We ran ωB97M-V/SMD//B3LYP-D4 on the first intermediate in the aqueous cleavage of the Mo-O bond of MoO2(OH)-OMoO2OH (a cluster model of MoO3) by HF with H3O⁺ (3 further explicit waters, etchant at 1 mol/L, its parts already together, a path on which the metal first binds the new group; at this point: with the bond whole and a new group other than water on the metal) and found that its Mo-O Wiberg bond order (bond to the leaving group) is 0.70, its intrinsic atomic orbital charge on the central Mo is 1.98 e, its intrinsic atomic orbital charge on the leaving O is -0.79 e and its Mo-F Wiberg bond order (new bond) is 0.52.